First-principles data

trigonal Bi$_{2}$LaCs$_{3}$O$_{6}$ (space group #164) | r2SCAN+rVV10 | density: 6.20 g/cm³ | E$_{hull}$ (compound itself excluded from the hull): -27 meV/atom | atomization energy per atom: 4.41 eV/atom
orthorhombic GaMg$_{2}$AgS$_{4}$ (space group #31) | DFT-HSE06 | calculated direct gap E$_{g}$^dir: 3.43 eV
orthorhombic NO$_{3}$Cl (chlorine nitrate) (space group #19) | r2SCAN+D4 | density: 2.09 g/cm³ | E$_{hull}$ (compound itself excluded from the hull): 53 meV/atom
orthorhombic PbZrHf$_{2}$ (space group #63), (110) face | DFT-r2SCAN | WF: 3.83 eV
monoclinic Rb$_{2}$SbB$_{3}$O$_{8}$ (space group #14) | r2SCANh | E$_{f}$: -2.31 eV/atom
monoclinic Al$_{2}$Sr$_{3}$As$_{4}$ (space group #15) | r2SCAN+rVV10 | lattice thermal conductivity along the a axis at 300 K from the Boltzmann transport equation with r2SCAN: 2.15 W/mK | lattice thermal conductivity along the b axis at 300 K (BTE, r2SCAN): 2.23 W/mK | lattice thermal conductivity along the c axis at 300 K (BTE, r2SCAN): 1.74 W/mK | MFP below which phonons contribute 50% of κ$_{lat}$ at 300 K (r²SCAN, BTE): 34.9 nm | mean κ$_{lat}$ at 300 K with no phonon–isotope scattering (r2SCAN phonon BTE): 2.04 W/mK | four-phonon contribution to the total scattering rate of heat-carrying phonons at 300 K (BTE, r2SCAN): 9.0 %
orthorhombic SnLa$_{2}$S$_{5}$ (space group #55) | r2SCAN+rVV10 | density: 5.14 g/cm³ | E$_{hull}$ (compound itself excluded from the hull): -30 meV/atom | atomization energy per atom: 5.24 eV/atom
tetragonal Cu$_{8}$Ge (space group #139), (100) face | DFT-r2SCAN | specific surface energy: 1.58 J m⁻²
orthorhombic SnNi$_{2}$Sc$_{6}$ (space group #71) | DFT-r2SCAN | volume per atom: 20.5 Å³ per atom
Lu2Y (space group R-3m) | DFT-r2SCAN | bulk modulus B$_{0}$: 44 GPa
LuGaO3 (space group P63cm), temperature: 300, mass of: Lu, mass: 70.0 | Boltzmann equation in r2SCAN, with Lu's mass set to 70 | average lattice thermal conductivity at 300 K (BTE, r2SCAN) with the atomic mass of one element changed: 15.87 W/mK | largest principal value of the r2SCAN BTE lattice thermal conductivity tensor at 300 K with the mass of one element artificially altered: 19.18 W/mK | κ$_{lat}$ along the lowest-conductivity axis (T = 300 K, BTE, r²SCAN, mass of one atomic species changed): 14.21 W/mK | r2SCAN-BTE phonon thermal conductivity anisotropy factor (highest/lowest direction) at 300 K after changing the atomic mass of one element: 1.35 | κ$_{lat}$ (avg., isotopically pure, 300 K, r2SCAN-BTE, mass of one element modified): 15.92 W/mK | average frequency-normalised phonon broadening at 300 K from Boltzmann transport in r2SCAN with a modified mass for one element: 1.87 %
orthorhombic HgCu$_{2}$SiS$_{4}$ (space group #31) | r2SCANh | E$_{f}$: -0.54 eV/atom
stannite-type GaZn$_{2}$CuS$_{4}$ | DFT-HSE06 | BTE-calculated a-axis lattice thermal conductivity κ$_{L}$ at T = 300 K at the HSE06 level: 14.37 W/mK | BTE-calculated LTC along the b axis at 300 K using HSE06: 14.37 W/mK | κ$_{L}$ along c at 300 K (HSE06, phonon BTE): 15.50 W/mK | phonon mean free path at which the normalized cumulative κ$_{L}$ reaches 0.5 (BTE with HSE06, T = 300 K): 296.0 nm | average isotopically pure lattice thermal conductivity at 300 K (BTE, HSE06): 14.95 W/mK | four-phonon scattering fraction for heat-carrying phonons at 300 K (BTE, HSE06): 14.7 %
orthorhombic HgMg$_{2}$Te$_{3}$ (space group #44), temperature: 300, mass of: Hg, mass: 24.3 | Boltzmann equation in r2SCAN, with Hg's mass set to 24.3 | wave-like tunneling fraction of the lattice thermal conductivity at 300 K from the Boltzmann transport equation in r2SCAN with the mass of one element altered: 2.11 % | relative weight of four-phonon processes in the scattering of heat-conducting phonons at 300 K after changing the mass of one atomic species (r2SCAN Boltzmann transport): 26.8 % | phonon mean free path at 50% cumulative lattice thermal conductivity at 300 K (BTE, r2SCAN, one element's mass changed): 140.8 nm | κ$_{L}$ along a at 300 K (BTE, r2SCAN, one element's mass modified): 4.73 W/mK | r2SCAN lattice thermal conductivity κ$_{lat}$ in the b direction at 300 K from the Boltzmann transport equation with one element's mass altered: 5.14 W/mK | lattice thermal conductivity along the c axis at 300 K (BTE, r2SCAN, one element's mass modified): 5.03 W/mK
monoclinic Rb$_{2}$Sb$_{4}$S$_{7}$ (space group #14) | DD-r2SCANH with spin-orbit coupling | difference between the lowest direct and fundamental band gaps (E$_{dir}$ − E$_{g}$) in DD-r2SCANH: 0.07 eV
Ba8AuBi5 (space group I-4), (103) surface | r2SCAN+rVV10 | specific surface energy: 0.62 J m⁻²